DFT results

compound & space group & case & functional & remark & result \\
\hline
yttrium gallium nitride (Y₆Ga₂N) & Fm3̄m & - & LDA & - & D(E) averaged from about 0.2 eV below to about 0.2 eV above E_F 0.673 states/eV per atom \\
BaAuAg intermetallic & C2/m & under uniaxial strain of -0.75% in the [100] direction & vdW-DF-C09 & - & D(E) averaged from about 0.2 eV below to about 0.2 eV above E_F 0.393 states/eV per atom \\
VPt₂SSe₅ & P3m1 & - & BEEF-vdW & doubtful: it relaxed to a cell whose proportions differ from the given one's by over 8% & D(E) averaged from about 0.2 eV below to about 0.2 eV above E_F 0.338 states/eV per atom; spin polarisation in the vicinity of the Fermi level 67.78 %; max. atomic spin moment m_s 1.458 Bohr magnetons \\
Nb₂Pb intermetallic & I4/mmm & - & r²SCAN & - & D(E) averaged from about 0.2 eV below to about 0.2 eV above E_F 0.403 states/eV per atom; average Fermi velocity 4.673 10⁵ m/s; polycrystalline shear modulus in the Voigt-Reuss-Hill approximation 76.26 GPa; Hill-averaged Young's modulus 195.4 GPa; elastic constant C11 232.8 GPa; elastic constant C12 116.0 GPa \\
VGa₂ intermetallic & P6₂22 & - & r2SCAN+rVV10 & - & D(E) averaged from about 0.2 eV below to about 0.2 eV above E_F 0.748 states/eV per atom \\
TiAgGa & P63/mmc & - & WC & - & D(E) averaged from about 0.2 eV below to about 0.2 eV above E_F 0.917 states/eV per atom \\
Ti₂TaOs intermetallic & P4/mmm & - & PBEsol & - & D(E) averaged from about 0.2 eV below to about 0.2 eV above E_F 0.869 states/eV per atom; average Fermi velocity 4.142 10⁵ m/s \\
Sr₂RuCuZn₆ intermetallic & C2/m & +2% biaxial strain parallel to (001) & PBEsol & - & D(E) averaged from about 0.2 eV below to about 0.2 eV above E_F 0.495 states/eV per atom; energy difference ΔE with respect to the unstrained lattice 3.717 meV atom⁻¹; average in-plane stress (σ_xx + σ_yy)/2 (tensile > 0) 1.437 GPa \\
Ag₅Li₃ intermetallic & P4/mmm & - & PBEsol & - & D(E) averaged from about 0.2 eV below to about 0.2 eV above E_F 0.337 states/eV per atom \\
MoReS₃Se & P3m1 & under 2 GPa pressure & rev-vdW-DF2 & doubtful: the average over energy may be far from the value at the Fermi level itself, and can even change the other way & D(E) averaged from about 0.2 eV below to about 0.2 eV above E_F 0.557 states/eV per atom \\
NbRu₃ intermetallic & I4/mmm & under uniaxial strain of -3.6% in the [001] direction & optB88-vdW & - & D(E) averaged from about 0.2 eV below to about 0.2 eV above E_F 1.143 states/eV per atom; average Fermi velocity 4.202 10⁵ m/s; energy difference ΔE with respect to the unstrained lattice 15.24 meV atom⁻¹; uniaxial stress (tension positive) -8.404 GPa \\
Nb₄Mo₃Ru₂ intermetallic & P3̄m1 & - & PBEsol & - & D(E) averaged from about 0.2 eV below to about 0.2 eV above E_F 0.646 states/eV per atom \\
IrIn₄ intermetallic & Im3̄m & same cell size and shape as FeIn₄ & r²SCAN & - & D(E) averaged from about 0.2 eV below to about 0.2 eV above E_F 0.711 states/eV per atom \\
nickel tantalum selenide (NiTa₂Se₆) & C2/m & - & LDA & - & D(E) averaged from about 0.2 eV below to about 0.2 eV above E_F 0.226 states/eV per atom \\
Cu₆Sn intermetallic & R3̄m & - & LDA (VWN) & - & D(E) averaged from about 0.2 eV below to about 0.2 eV above E_F 0.291 states/eV per atom \\
Ru3ZnSn2 & P4/mmm & at 9 GPa & PBEsol & - & D(E) averaged from about 0.2 eV below to about 0.2 eV above E_F 0.736 states/eV per atom \\
ZrTaSiGe & Pmmm & - & WC & - & D(E) averaged from about 0.2 eV below to about 0.2 eV above E_F 0.504 states/eV per atom; average Fermi velocity 5.843 10⁵ m/s \\
IrRu₆ intermetallic & R3̄m & - & PBEsol & - & D(E) averaged from about 0.2 eV below to about 0.2 eV above E_F 1.006 states/eV per atom \\
MoCuAl₂ intermetallic & P4/mmm & - & r²SCAN & - & D(E) averaged from about 0.2 eV below to about 0.2 eV above E_F 0.654 states/eV per atom; average Fermi velocity 3.220 10⁵ m/s \\
lanthanum indium germanide (La₂In₂Ge) & Cmcm & same cell size and shape as La₂Al₂Ge & PBEsol & - & D(E) averaged from about 0.2 eV below to about 0.2 eV above E_F 0.670 states/eV per atom \\
Mn4Co3Ni & Amm2 & - & HSE12s & doubtful: a missing or small moment may come from starting with too little spin, or none & D(E) averaged from about 0.2 eV below to about 0.2 eV above E_F 0.591 states/eV per atom \\
PdGa intermetallic & Pm3̄m & - & rev-vdW-DF2 & - & D(E) averaged from about 0.2 eV below to about 0.2 eV above E_F 0.325 states/eV per atom; average Fermi velocity 8.975 10⁵ m/s \\
ThCr2Si2-type BaRh₂As₂ & - & under uniaxial strain of -1% in the [001] direction & r²SCAN & - & D(E) averaged from about 0.2 eV below to about 0.2 eV above E_F 0.687 states/eV per atom; energy difference ΔE with respect to the unstrained lattice 0.606 meV atom⁻¹; uniaxial stress (tension positive) -0.674 GPa \\
calcium lanthanum telluride (Ca₃LaTe₄) & Cmmm & - & r²SCAN & - & D(E) averaged from about 0.2 eV below to about 0.2 eV above E_F 0.311 states/eV per atom \\
Co6PtPd & Fm-3m & - & r²SCAN & - & D(E) averaged from about 0.2 eV below to about 0.2 eV above E_F 0.660 states/eV per atom; spin polarisation in the vicinity of the Fermi level -62.22 %; max. atomic spin moment m_s 2.111 Bohr magnetons \\
Nb₂AlC MAX phase & - & - & rSCAN & - & D(E) averaged from about 0.2 eV below to about 0.2 eV above E_F 0.373 states/eV per atom \\
scandium aluminum oxide (Sc₃AlO) & Pm3̄m & - & r2SCAN+rVV10 & - & D(E) averaged from about 0.2 eV below to about 0.2 eV above E_F 0.662 states/eV per atom \\
anti-ThCr2Si2-type La₂BiO₂ & - & - & HSE06 & - & D(E) averaged from about 0.2 eV below to about 0.2 eV above E_F 0.125 states/eV per atom \\
cobalt platinum nickel silicide (Co₂PtNiSi₄) & Amm2 & - & r²SCAN & - & D(E) averaged from about 0.2 eV below to about 0.2 eV above E_F 0.242 states/eV per atom; spin polarisation in the vicinity of the Fermi level -32.57 %; max. atomic spin moment m_s 0.545 Bohr magnetons \\
ZrVS3Se & Pm & +1.5% uniaxial strain along [010], other dimensions held & MS-B86bl & - & D(E) averaged from about 0.2 eV below to about 0.2 eV above E_F 0.295 states/eV per atom; spin polarisation in the vicinity of the Fermi level 77.82 %; max. atomic spin moment m_s 1.298 Bohr magnetons \\
IrAuCu₄ intermetallic & Pmmm & - & PBEsol & - & D(E) averaged from about 0.2 eV below to about 0.2 eV above E_F 0.720 states/eV per atom \\
Ti₂Rh intermetallic & I4/mmm & under 7.5 GPa pressure & r²SCAN & - & D(E) averaged from about 0.2 eV below to about 0.2 eV above E_F 0.391 states/eV per atom; average Fermi velocity 4.800 10⁵ m/s \\